First-principles data

With r2SCAN+rVV10, we obtain for the O3/anatase TiO2(001) adsorption system with a bare substrate (non-dissociative adsorption, θ = 0.78 nm⁻²) (remark: the real surface's reconstruction is left out; the surface is metastable, as it has a lower form; at best metastable, as a reacted form is lower in r2SCAN+rVV10; a bond of the surface opens) a length of the shortest adsorbate-to-surface O-Ti bond of 1.86 Å, a shortest bond from adsorbate O to surface O of 1.45 Å and a largest O-O bond length change upon adsorption of 0.185 Å.